Calculated properties

Q: What does hybrid DFT (HSE06) give for O interstitial defect in the vicinity of the monoclinic HfO2(001)/a-SiO2 interface (0.3 Å into the monoclinic HfO2 from interface 2, bonded to 2 O at charge +2, bonded to 2 Hf + 1 Si at charge -2) (remark: one site in one model; the defect moves or rebonds away from this site; its depth differs with its charge; this method missed its lab check)?
A: The effective correlation energy U (charge +1) is 1.35 eV and the effective correlation energy U (charge 0) is 0.89 eV.

Task: estimate the HISS result for Ga at the Si site near the SiO2-on-Al0.25Ga0.75N polar-face interfaces (1.2 Å deep in a-SiO2 on N-face Al0.25Ga0.75N (000-1), interface 2, 1 N + 3 O neighbours) (remark: one site in one model; includes a wider rearrangement of the stack; involves a charge at which the stack's own anions bond to each other; the same calculation in HSE06 missed its lab check).
Answer: effective correlation energy U (charge 0) -1.45 eV

Task: estimate the hybrid DFT (HSE06) result for an interstitial O defect in the near-interface region of an amorphous Al2O3/bixbyite In2O3(001) stack (0.4 Å deep in the a-Al2O3 layer measured from interface 2, with bonds to 2 Al and 1 In when charged +2, and to 4 Al when charged -2) (remark: one site in one model; the defect moves or rebonds away from this site; its depth differs with its charge; a lower state of another sort isn't counted; this method missed its lab check).
Answer: effective correlation energy U (charge +1) 0.58 eV

Q: What does TASK give for Si on Ga's site near the interface of SiO2 on the polar faces of GaN (3.3 Å into the GaN from interface 1, the Ga face, (0001), of GaN against SiO2, at a site bonded to 4 N) (remark: one site in one model; the same calculation in HSE06 missed its lab check)?
A: The effective correlation energy U (charge 0) is 0.99 eV.

Task: estimate the TASK result for interstitial O near the interface of amorphous Al2O3 on amorphous In3GaZn2O8 (2.4 Å into the amorphous In3GaZn2O8 from interface 1, bonded to 2 Ga + 1 O at charge +2, bonded to 2 Ga + 1 Zn at charge -2) (remark: one site in one model; the defect moves or rebonds away from this site; not converged with the cell's size; the same calculation in HSE06 missed its lab check).
Answer: effective correlation energy U (charge +1) 0.67 eV

Task: estimate the DFT (r2SCAN) result for a Si vacancy near the interface of HfO2/SiO2 on Si(110) (2.8 Å into the Si from interface 1, the upper (110) face of Si against SiO2, at a site bonded to 4 Si) (remark: one site in one model; includes a wider rearrangement of the stack; not converged with the cell's size; the same calculation in HSE06 missed its lab check).
Answer: effective correlation energy U (charge +1) -0.37 eV

Q: What does TASK give for nitrogen on the oxygen site near the interface of a-SiO2 on a-InGaZnO4 (z = 0.8 Å into a-InGaZnO4 (z = 0 at interface 1), bonding neighbors: 1 Ga, 1 In, 1 Si) (remark: one site in one model; includes a wider rearrangement of the stack; not converged with the cell's size; the same calculation in HSE06 missed its lab check)?
A: The effective correlation energy U (charge +2) is -1.49 eV and the effective correlation energy U (charge +1) is -0.03 eV.

Q: What does hybrid DFT (HSE06) give for an interstitial H atom near the interface of In0.5Ga0.5As strained in-plane to InP(001) (1.1 Å into InP off interface 1, relaxed to 1 P bond(s) at charge +1 and to 2 In bond(s) at charge -1) (remark: one site in one model; its depth differs with its charge; this method missed its lab check)?
A: The effective correlation energy U (charge 0) is -0.59 eV.

Task: estimate the hybrid DFT (HSE06) result for Sn on Zn's site near the interface of amorphous Al2O3 on amorphous InGaZn4O7 (2.7 Å into the amorphous InGaZn4O7 from interface 2, at a site bonded to 4 O) (remark: one site in one model; not converged with the cell's size; this method missed its lab check).
Answer: effective correlation energy U (charge +1) -1.61 eV

Task: estimate the hybrid DFT (HSE06) result for interstitial O near the interface of orthorhombic Hf0.5Zr0.5O2(100) on amorphous SiO2 (1.6 Å into the orthorhombic Hf0.5Zr0.5O2 from interface 2, bonded to 2 Hf + 1 O + 1 Zr at charge +2, bonded to 1 Hf + 2 Zr at charge -2) (remark: one site in one model; includes a wider rearrangement of the stack; the defect moves or rebonds away from this site; this method missed its lab check).
Answer: effective correlation energy U (charge 0) 1.83 eV and effective correlation energy U (charge -1) -1.45 eV

Q: What does HISS give for C_i near SiO2/4H-SiC on the polar (0001) and (0001̄) faces (model 3) (1.9 Å into the 4H-SiC from interface 1 (4H-SiC Si face (0001) against SiO2), q=+2 bonding 1 C + 2 Si, q=-2 bonding 4 Si) (remark: one site in one model; the defect moves or rebonds away from this site; its depth differs with its charge; the same calculation in HSE06 missed its lab check)?
A: The effective correlation energy U (charge +1) is 0.75 eV, the effective correlation energy U (charge 0) is 0.86 eV and the effective correlation energy U (charge -1) is 1.07 eV.

Q: What does hybrid DFT (HSE06) give for N on O's site near the interface of Al2O3 on Al0.25Ga0.75N(0001) (4.5 Å into the amorphous Al2O3 from interface 2, the N face, (000-1), of Al0.25Ga0.75N against Al2O3, at a site bonded to 3 Al) (remark: one site in one model; this method missed its lab check)?
A: The effective correlation energy U (charge 0) is 0.69 eV.